Calculated properties

* ZnCsAs (P6_3/mmc, No. 194): r2SCAN, of the electrons alone, at long wavelengths optical birefringence 0.977, real part of the refractive index 2.898